Computed values

Formula  Space group  System  Method  Calculated band gap E_g [eV]
MoWTe4  P-6m2  superlattice with a 1 + 1 repeat  rev-vdW-DF2  0.79
InAl2NP2  P3m1  -  r2SCAN meta-GGA  0.39